Computed values

GaAl<sub>2</sub>P<sub>3</sub>(0 1 0) surface (Cmc2<sub>1</sub>), t<sub>film</sub> = 10.0 Å / SCAN / electron affinity: 3.68 eV
HgSe(1 0 0) surface (Pmn2<sub>1</sub>), t<sub>film</sub> = 3.9 Å / mTASK / electron affinity: 3.39 eV
CdHgSeTe(0 1 0) surface (Pmc2<sub>1</sub>), t<sub>film</sub> = 7.7 Å / r2SCAN / electron affinity: 4.03 eV
NbOBr<sub>2</sub> (C2), 2D form, 1L / mTASK / electron affinity: 4.35 eV
NaAuI3 (C2/m), (010) surface, 8.1 Å film / mBEEF / electron affinity: 5.46 eV
MgZn<sub>4</sub>S<sub>4</sub>Te(11-20) surface (R3m), t<sub>film</sub> = 5.9 Å / r²SCAN+rVV10+SOC / electron affinity: 3.26 eV
Sr3Cu2O5 (Immm), (010) surface, 7.8 Å film / r2SCAN / electron affinity: 3.55 eV
CsCl2 (C2/m), (010) surface, 7.1 Å film / HSE06 / electron affinity: 3.62 eV
RhTeBr, sheet / SCAN+rVV10 / electron affinity: 5.27 eV
Cd2OS (Cm), (010) surface, 3.9 Å film / HISS / electron affinity: 3.60 eV
Ca2AsH (P4/nmm), (100) surface, 8.7 Å film / r2SCAN / electron affinity: 1.40 eV
MnSn<sub>4</sub>Te<sub>5</sub>(1 1 0) surface (I4), t<sub>film</sub> = 20.7 Å / PBEsol (remark: not the ground state) / electron affinity: 3.94 eV
HfZrN2O (I4mm), (100) surface, 6.0 Å film / r²SCAN+SOC / electron affinity: 2.03 eV
InGa<sub>2</sub>AsSb<sub>2</sub>(0 1 0) surface (Cm), t<sub>film</sub> = 6.5 Å / GAM / electron affinity: 4.26 eV
La2Mn2O3Se2 (I4/mmm), (100) surface, 4.0 Å film / r2SCAN (remark: not the ground state) / electron affinity: 3.11 eV
CsSnSbBr6 (P312), (11-20) surface, 11.2 Å film / r2SCAN / electron affinity: 3.95 eV
KAuI<sub>4</sub>(0 0 1) surface (P2<sub>1</sub>/c), t<sub>film</sub> = 6.8 Å / HISS / electron affinity: 4.73 eV
Cu<sub>2</sub>SnS<sub>3</sub>(0 1 0) surface (Fdd2), t<sub>film</sub> = 5.7 Å / HISS / electron affinity: 4.81 eV
TlCdBr<sub>3</sub>(0 0 1) surface (Pnma), t<sub>film</sub> = 15.2 Å / SG4 / electron affinity: 3.30 eV
BiSbTe<sub>3</sub> (R3m), 2D form, 2L / rev-vdW-DF2 (remark: doubtful) / electron affinity: 4.69 eV
scheelite-type LuVO<sub>4</sub>(1 0 1) surface, t<sub>film</sub> = 9.0 Å / HISS / electron affinity: 2.30 eV
Sr2SiO4 (Fddd), (010) surface, 10.2 Å film / HISS / electron affinity: 1.78 eV
NaSO<sub>2</sub>(0 0 1) surface (P2/c), t<sub>film</sub> = 5.8 Å / LDA / electron affinity: 1.80 eV
K2LiInAs2 (Cmce), (110) surface, 9.9 Å film / PBEsol / electron affinity: 2.86 eV
Sr<sub>2</sub>V<sub>2</sub>O<sub>7</sub>, (110) slab, thickness: approx. 12 Å, indexing: ordered cell, substitution: Se for outermost O / HISS / electron affinity: 3.73 eV
ZrSeHI (R3m), sheet, 1 layer / r²SCAN+D3(BJ) (remark: doubtful) / electron affinity: 2.64 eV
CdAt2 (P-3m1), sheet, 1 layer / HLE16 / electron affinity: 4.58 eV
LaPtAs(1 1 0) surface (I4<sub>1</sub>md), t<sub>film</sub> = 5.9 Å / r²SCAN+SOC / electron affinity: 3.32 eV
W4SnS10 (Cm), sheet, 2 layers / HISS (remark: doubtful) / electron affinity: 5.69 eV
MgY<sub>2</sub>CoO<sub>6</sub>(11-20) surface (R-3), t<sub>film</sub> = 10.8 Å / r²SCAN+rVV10 / electron affinity: 5.47 eV
orthorhombic LaTaO<sub>4</sub>(1 1 0) surface, t<sub>film</sub> = 3.8 Å / GAM / electron affinity: 2.35 eV
HC<sub>2</sub>N<sub>3</sub>(1 1 0) surface (Cmc2<sub>1</sub>), t<sub>film</sub> = 3.9 Å / r2SCAN / electron affinity: 3.75 eV